{"compound": "SrBaRhO₄", "space_group": "I4mm", "system": "lattice parameters set to SrPbRhO₄ values", "method": "DFT-PBE", "remark": "doubtful", "DOS within ~0.2 eV of EF [states/eV per atom]": 0.548, "spin polarization ratio near the Fermi energy [%]": -21.52, "highest spin moment of any atom [μB]": 0.386}
{"compound": "MnFe₆Pt", "space_group": "P4/mmm", "system": "under uniaxial strain of +1% in the [110] direction, other dimensions fixed", "method": "DFT-PBEsol", "DOS within ~0.2 eV of EF [states/eV per atom]": 1.046, "spin polarization ratio near the Fermi energy [%]": 18.12, "highest spin moment of any atom [μB]": 2.433, "strain energy [meV/atom]": 0.792, "σ (uniaxial, tension positive) [GPa]": 2.527}
{"compound": "Fe₃Co", "space_group": "Cmmm", "method": "LDA (VWN)", "DOS within ~0.2 eV of EF [states/eV per atom]": 1.239, "mean magnitude of the group velocity on the Fermi surface [10⁵ m/s]": 2.816, "spin polarization ratio near the Fermi energy [%]": -5.01, "highest spin moment of any atom [μB]": 2.221}
{"compound": "ordered CoNiSi₀.₅Ge₁.₅", "space_group": "Pm", "method": "DFT (LDA)", "DOS within ~0.2 eV of EF [states/eV per atom]": 0.362}
{"compound": "HfMoN2", "space_group": "P-6m2", "system": "+1% biaxial strain in the (11-20) plane", "method": "DFT-PBEsol", "DOS within ~0.2 eV of EF [states/eV per atom]": 0.610, "strain energy [meV/atom]": 3.179, "mean biaxial stress (tension positive) [GPa]": 5.085}
{"compound": "NiSi", "space_group": "Pmmn", "system": "-1.2% biaxial strain in the (100) plane", "method": "RPBE", "DOS within ~0.2 eV of EF [states/eV per atom]": 0.274, "mean magnitude of the group velocity on the Fermi surface [10⁵ m/s]": 5.699}
{"compound": "TiCoGa5", "space_group": "P4/mmm", "system": "at 6 GPa", "method": "DFT-PBE", "DOS within ~0.2 eV of EF [states/eV per atom]": 0.389}
{"compound": "westerveldite (FeAs)", "system": "biaxial ε∥ = -0.75%, (100) plane", "method": "DFT-PBEsol", "remark": "doubtful", "DOS within ~0.2 eV of EF [states/eV per atom]": 0.318}
{"compound": "CoAg", "space_group": "P6̄m2", "system": "biaxial ε∥ = -3%, (112̄0) plane", "method": "DFT (LDA)", "DOS within ~0.2 eV of EF [states/eV per atom]": 1.333, "mean magnitude of the group velocity on the Fermi surface [10⁵ m/s]": 2.620, "spin polarization ratio near the Fermi energy [%]": -76.44, "highest spin moment of any atom [μB]": 1.645}
{"compound": "ordered TiSi₀.₅Ge₀.₅", "space_group": "Pmmm", "system": "biaxial ε∥ = -0.75%, (001) plane", "method": "DFT-PBEsol", "DOS within ~0.2 eV of EF [states/eV per atom]": 0.591, "mean biaxial stress (tension positive) [GPa]": -2.038}
{"compound": "Cu₅Co₃", "space_group": "P6̄m2", "system": "under an applied pressure of 12 GPa", "method": "DFT-PBE", "DOS within ~0.2 eV of EF [states/eV per atom]": 1.124, "spin polarization ratio near the Fermi energy [%]": -73.26, "highest spin moment of any atom [μB]": 1.570}
{"compound": "CrFeCo₃Cu₃", "space_group": "P4̄m2", "method": "DFT (LDA)", "DOS within ~0.2 eV of EF [states/eV per atom]": 1.093, "spin polarization ratio near the Fermi energy [%]": -8.60, "highest spin moment of any atom [μB]": 2.681}
{"compound": "ScAg₂Mg", "space_group": "Fm3̄m", "system": "biaxial ε∥ = -2.4%, (110) plane", "method": "DFT-PBE", "DOS within ~0.2 eV of EF [states/eV per atom]": 0.708, "mean magnitude of the group velocity on the Fermi surface [10⁵ m/s]": 4.852, "strain energy [meV/atom]": 11.38, "mean biaxial stress (tension positive) [GPa]": -4.165}
{"compound": "CsMoF₃", "space_group": "Pm3̄m", "method": "DFT (LDA)", "DOS within ~0.2 eV of EF [states/eV per atom]": 1.033}
{"compound": "Cu5Sn", "space_group": "P-6m2", "method": "revPBE", "DOS within ~0.2 eV of EF [states/eV per atom]": 0.324}
{"compound": "TiVP₂", "space_group": "Imm2", "system": "+2.4% biaxial strain parallel to (010), zero out-of-plane strain", "method": "DFT (LDA)", "remark": "doubtful: the smearing may have much effect on the result", "DOS within ~0.2 eV of EF [states/eV per atom]": 0.959, "mean magnitude of the group velocity on the Fermi surface [10⁵ m/s]": 1.787, "highest spin moment of any atom [μB]": 0.000}
{"compound": "PbSiBi₂", "space_group": "R3m", "method": "LAK", "DOS within ~0.2 eV of EF [states/eV per atom]": 0.426, "mean magnitude of the group velocity on the Fermi surface [10⁵ m/s]": 7.178}
{"compound": "PtFe", "space_group": "Pm3̄m", "method": "DFT-r2SCAN", "remark": "not the ground state", "DOS within ~0.2 eV of EF [states/eV per atom]": 1.026, "mean magnitude of the group velocity on the Fermi surface [10⁵ m/s]": 3.968, "spin polarization ratio near the Fermi energy [%]": -73.57, "highest spin moment of any atom [μB]": 3.181, "observed": "PtFe (CuAuI type, P4/mmm): ordered moment 2.8 μB (for Fe, 300 K, atomically ordered)"}
{"compound": "ZrTi₂NiSi₄", "space_group": "Pm", "system": "[100]–[010] shear strain: +3%", "method": "DFT-PBEsol", "DOS within ~0.2 eV of EF [states/eV per atom]": 0.577}
{"compound": "Pt₃Cd₃In₂", "space_group": "Pmm2", "system": "lattice parameters set to Pt₃Cd₃Ge₂ values", "method": "DFT-PBE", "DOS within ~0.2 eV of EF [states/eV per atom]": 0.310}
{"compound": "ordered Ta₁.₅Nb₁.₅In", "space_group": "Pmm2", "method": "DFT-PBEsol", "DOS within ~0.2 eV of EF [states/eV per atom]": 1.464}
{"compound": "HfN", "space_group": "Fm-3m", "system": "on the lattice of TiN", "method": "revTPSS", "DOS within ~0.2 eV of EF [states/eV per atom]": 0.246, "mean magnitude of the group velocity on the Fermi surface [10⁵ m/s]": 12.78}
{"compound": "Pb₂SnHgTe₄", "space_group": "P4/mmm", "method": "DFT-PBE", "DOS within ~0.2 eV of EF [states/eV per atom]": 0.279}
{"compound": "Cu₂SbBr", "space_group": "P3m1", "method": "r2SCAN+rVV10", "DOS within ~0.2 eV of EF [states/eV per atom]": 0.213}